With HSE, we obtain for hexagonal-diamond Ge [P63/mmc] (+1.6% uniaxial strain along [11-20]) (remark: doubtful: the step to a band edge, which was taken from another method's bands, may not hold here) a theoretical band gap of 0.00 eV.

With MACE-MPA-0 (machine-learned potential), we obtain for goethite (HFeO2) [No. 62] (+0.5% uniaxial strain along [100]) a ΔE vs. the undeformed cell of 0.126 meV atom⁻¹ and a uniaxial stress (tension positive) of 0.883 GPa.

With DFT-LDA, we obtain for AlB2-type HfB2 [P6/mmm] (-0.8% uniaxial strain along [0001]) a density of states N(E) averaged over approximately E_F ± 0.2 eV of 0.099 states/eV per atom, a ΔE vs. the undeformed cell of 0.995 meV atom⁻¹ and a uniaxial stress (tension positive) of -3.556 GPa.

Calculations on orthorhombic Ti2HfSr3O9 [No. 65] (-1% biaxial strain in the (001) plane) with GGA-PBEsol yield a CBM effective mass of 0.60 mₑ.

Calculations on tetragonal TaHfC2 [No. 123] with LDA+SOC yield a density of states N(E) averaged over approximately E_F ± 0.2 eV of 0.279 states/eV per atom and a mean Fermi speed of 7.629 10⁵ m/s.

Calculations on orthorhombic TaTiSi2 [No. 25] with GGA-PBE (remark: doubtful: it includes the strain energy of another functional's geometry) yield a ΔE_f of -0.39 eV/atom.

With PBE+U, we obtain for monoclinic InMn2V2O10 [No. 12] a ΔE_f of -2.03 eV/atom.

Calculations on Ag2CoGeO4 [P-3m1] with PBE+D3(BJ) yield a ΔE_f of -0.84 eV/atom.

With GGA-PBE, we obtain for 19H-SiC (+1% biaxial strain in the (10-10) plane, other dimensions held) a theoretical minimum direct band gap of 3.065 eV. In experiments on unstrained SiC (cubic, F-43m), the smallest direct gap is 6.0 eV (300 K).

With PET-OMAD-S (machine-learned potential), we obtain for AuIn4 [C2/m] (+2% biaxial strain in the (100) plane, other dimensions held) a ΔE vs. the undeformed cell of 5.926 meV atom⁻¹ and a half-trace of the in-plane stress tensor (compression negative) of 1.830 GPa.

Calculations on Cd2HgS3 [P3m1] with Stillinger-Weber (force field) (remark: without LO-TO splitting) yield a highest-frequency Γ mode without LO–TO splitting of 376 cm-1.

Calculations on SnS2 [Fd-3m] with HSEsol yield a theoretical band gap of 1.97 eV. Measurements on SnS2 (CdI2 type, P-3m1) find a band gap of 2.22 eV (single crystal, 300 K, indirect, allowed transitions, optical absorption).

Calculations on tetragonal Ni4LuP2 [No. 136] (+1.5% biaxial strain in the (100) plane, other dimensions held) with MACE-MPA-0 (machine-learned potential) yield a ΔE vs. the undeformed cell of 6.344 meV atom⁻¹ and a half-trace of the in-plane stress tensor (compression negative) of 5.151 GPa.

Calculations on B2 CoSi (on the lattice of CoAl) with MS2 yield a total magnetic moment per atom of 0.46 μ_B/atom.

Calculations on ZnSc2O4 [Fd-3m] with r²SCAN yield a volume per atom of 11.9 Å^3/atom.

With r²SCAN, we obtain for orthorhombic TiZrPb2O6 [No. 25] a theoretical minimum direct band gap of 2.761 eV.